DFT results

Q: What does TASK give for a Ga vacancy near the interface of Al2O3 on GaN(0001) (3.4 Å into the GaN from interface 1, the Ga face, (0001), of GaN against Al2O3, at a site bonded to 4 N) (remark: one site in one model; a metastable level in HSE06; the defect moves or rebonds away from this site; includes a wider rearrangement of the stack; the same calculation in HSE06 missed its lab check)?
A: The energy of the +1/0 transition level relative to the valence-band edge of GaN is 0.49 eV.

Q: What does r2SCAN give for a vacant O site near the interface of SiO₂ on both polar faces of GaN (1.4 Å into the amorphous SiO2 from interface 2, the N face, (000-1), of GaN against SiO2, at a site bonded to 2 Si) (remark: one site in one model; includes a wider rearrangement of the stack; not converged with the cell's size; the same calculation in HSE06 missed its lab check)?
A: The energy of the +2/0 transition level relative to the valence-band edge of GaN is 1.90 eV.